DFT results

## SrTi2SnO6 (space group P4/mmm)
GGA-PBEsol results
lowest optical phonon at the zone centre (negative if imaginary): -159.2 cm⁻¹

## shandite-type Rh3Pb2Se2, pressurized to 8 GPa
GGA-PBE results
volume: 19.5 Å³/atom

## MnFeNi2 (space group Pmmm), +3.38% shear strain between [001] and [010]
GGA-PBEsol results
magnetic moment: 0.00 μB/atom

## Pb3Ge5 (space group P3m1), in the unit cell of Sn3Ge5
LDA results
density of states within about 0.2 eV of the Fermi level: 0.263 states/eV per atom

## K2CdF2Br2 (space group P4/mmm)
r²SCAN+D3(BJ) results
density: 3.433 g/cm³
mean distance to the nearest neighbour: 2.574 Å
lattice constant a: 4.522 Å
lattice constant c: 9.186 Å
mean distance from the Br site to its first shell of neighbours: 2.686 Å

## AsI3 (space group R-3), pressurized to 1 GPa
B3PW91 results
calculated band gap: 3.09 eV
lab value: AsI3 (R-3) at ambient pressure: band gap = 2.54 eV (single crystal, linear extrapolation to 0 K)

## InGa3N3Sb (space group P3m1)
GFN1-xTB (tight binding) results
volume: 15.6 Å³/atom

## NbWS4, two-dimensional crystal
MACE-MPA-0 (machine-learned potential) results
remark: without LO-TO splitting
highest zone-center phonon: 382 cm-1